First-principles data

[DD-RSH-CAM] alpha-GeSe, interstitial potassium (Kᵢ) (remark: this charge state isn't settled): r_min(K–Se), charge state q = +1 = 2.79 Å, r_min(K–Se), charge state q = -1 = 2.83 Å